DFT results

When Cs3RbIr2Cl2Br10 (Pmm2) is calculated with r2SCAN meta-GGA, the net magnetic moment μ is 0.11 μB/atom.
We ran PET-OMat-S (machine-learned potential) on ordered Cd$_{0.4}$Hg$_{0.2}$Zn$_{0.4}$Te (R3m, No. 160) (R3m ordering, 30% unlike pairs) and found that its isotropic shear modulus μ (Hill approximation) is 15.46 GPa, its Young's modulus (Voigt–Reuss–Hill average) is 40.65 GPa, its stiffness matrix element C11 is 59.88 GPa, its stiffness matrix element C12 is 25.84 GPa, its stiffness matrix element C13 is 22.49 GPa and its stiffness matrix element C33 is 67.98 GPa.
When Co$_2$MnTa (P4/mmm, No. 123) (moments aligned in the same direction) is calculated with BLYP, the largest on-site spin moment is 1.847 Bohr magnetons.
We ran SevenNet-l3i5 (machine-learned potential) on ZrNH (P4$_2$/mmc, No. 131) and found that its energy per atom referenced to the F$\bar{4}$3m atomic arrangement is 170.0 meV per atom.
We ran HSE06 hybrid DFT on SrNiO2 (P4/mmm) (remark: doubtful) and found that its theoretical energy band gap is 1.62 eV.
We ran HSE06 hybrid DFT on Sc$_2$SbSe (R$\bar{3}$m, No. 166) and found that its density of states within about 0.2 eV of the Fermi energy is 0.370 states/eV per atom and its average Fermi velocity is 6.174 10⁵ m/s.
We ran r2SCAN+D3(BJ)-ATM on C$_6$H$_6$In$_2$F$_2$O$_4$ (P$\bar{1}$, No. 2) (P = 1 GPa) (remark: doubtful) and found that its hole conductivity effective mass (directional harmonic mean) is 3.182 mₑ.
When AuNaRbBr$_4$ (Pmmm, No. 47) is calculated with MACE-MPA-0 (machine-learned potential), the formation energy is -1.15 eV/atom.
When ZnSnPbSe$_3$ (I4mm, No. 107) is calculated with DFT (PBEsol) (remark: doubtful: the average over energy may be far from the value at the Fermi level itself, and can even change the other way), the density of states within about 0.2 eV of the Fermi energy is 0.140 states/eV per atom.
When VMo2TaSe8 (P3m1) (+1.5% uniaxial strain along [11-20], other dimensions held) is calculated with mBEEF, the density of states within about 0.4 eV of the Fermi energy is 0.173 states/eV per atom, the spin polarization P close to the Fermi level is 6.59 % and the largest on-site spin moment is 1.347 Bohr magnetons.
When Sr2CaGa2As4 (C2/m) (-3.6% biaxial strain in the (001) plane) is calculated with r2SCAN meta-GGA, the longest Ca–neighbour distance in the first coordination sphere is 3.252 Å and the (001) out-of-plane strain is 2.079 %.
When Tl$_3$RbI$_4$ (Cmmm, No. 65) is calculated with vdW-DF3-opt1 (remark: doubtful), the CBM effective mass is 0.31 mₑ.
When Zn$_2$AuPd$_5$Ca$_8$ (Fmm2, No. 42) (Fmm2 ordering, 33% unlike pairs) is calculated with DFT (PBEsol), the formation energy is -0.58 eV/atom.
We ran PET-MAD-S 1.6 (machine-learned potential) on ordered Zr$_{0.5}$Ti$_{1.5}$B (P$\bar{1}$, No. 2) ((100) in-plane biaxial strain of +1.5%) and found that its mean atomic volume is 14.5 Å³ per atom.
We ran r2SCAN meta-GGA on ScBi2AlGaN5 (Cm) and found that its theoretical E$_g$^dir is 0.563 eV.
When CoOF (P41212) (on the lattice of TiOF) is calculated with HSE06 hybrid DFT, the theoretical energy band gap is 1.79 eV.
We ran rVV10 on C$_{16}$H$_2$Br$_2$F$_{10}$N$_4$ (P$\bar{1}$, No. 2) (P = 6 GPa) and found that its CBM effective mass is 2.97 mₑ.
We ran evGW0@r2SCAN on Ag$_6$AsPO$_8$ (R3, No. 146) and found that its theoretical E$_g$^dir is 2.088 eV.
When CoFeSc$_4$ (P4/mmm, No. 123) is calculated with BEEF-vdW, the density of states within about 0.2 eV of the Fermi energy is 0.601 states/eV per atom, the spin polarization P close to the Fermi level is 19.59 % and the largest on-site spin moment is 0.896 Bohr magnetons.
When AuTl$_2$K$_3$O$_2$Te (P$\bar{4}$m2, No. 115) is calculated with r2SCAN+D3(BJ)-ATM, the mean atomic volume is 28.5 Å³ per atom.
We ran DFT (PBEsol) on Mn$_5$VTa$_4$ (P4/mmm, No. 123) ((001) in-plane biaxial strain of +1%) and found that its density of states within about 0.2 eV of the Fermi energy is 0.322 states/eV per atom, its E(ε) − E(0) is 4.620 meV per atom and its mean in-plane stress (negative in compression) is 5.410 GPa.
We ran PET-OMat-S (machine-learned potential) on Al$_4$CuCaGe$_2$ (R$\bar{3}$m, No. 166) and found that its stiffness matrix element C44 is 38.36 GPa, its polycrystalline Poisson's ratio ν (Hill average) is 0.247, its longitudinal acoustic velocity (polycrystalline average) is 5.570 km/s, its v$_t$ (polycrystal) is 3.229 km/s and its Debye characteristic temperature from elastic data is 395.6 K.
We ran DFT (PBEsol) on Ag15P4S16Cl3 (I-43d) (+3% biaxial strain in the (110) plane) (remark: without LO-TO splitting) and found that its highest phonon wavenumber at q = 0 (without LO–TO splitting) is 527 cm^-1.
When Be$_3$MgGe$_4$P$_8$ (C2, No. 5) ((001) in-plane biaxial strain of -0.75%) is calculated with HSE06 hybrid DFT, the theoretical energy band gap is 1.71 eV.
We ran MACE-MPA-0 (machine-learned potential) on GaPu (Cmmm, No. 65) and found that its mean atomic volume is 21.6 Å³ per atom.
When PuIn3 (P4/mmm) is calculated with r2SCAN meta-GGA (remark: not the ground state), the mean atomic volume is 25.0 Å³ per atom.
When LaCdGa (P63/mmc) is calculated with PET-OMat-S (machine-learned potential), the bulk modulus is 53 GPa.
When Pt$_3$W (P4/mmm, No. 123) (constrained to the WNi$_3$ lattice) is calculated with BEEF-vdW, the density of states within about 0.2 eV of the Fermi energy is 0.571 states/eV per atom and the average Fermi velocity is 6.238 10⁵ m/s.
We ran rVV10 on nitrogen dioxide (P$\bar{1}$, No. 2) (P = 4.5 GPa) (remark: doubtful) and found that its hole conductivity effective mass (directional harmonic mean) is 0.945 mₑ.
When Sn$_5$Co$_4$Fe (P4/mmm, No. 123) is calculated with DFT (PBEsol), the mean atomic volume is 15.0 Å³ per atom.
When InTlCs$_2$Cl$_6$ (P4/mmm, No. 123) is calculated with r2SCAN meta-GGA, the formation energy is -1.63 eV/atom.
We ran DFT-LDA on LiNbO3-type magnesium titanate (R3c, No. 161) (+0.75% strain applied along the [1$\bar{1}$00] axis) and found that its theoretical E$_g$^dir is 3.590 eV. Measurements on unstrained MgTiO3 (geikielite, R-3) find a band gap of 3.7 eV.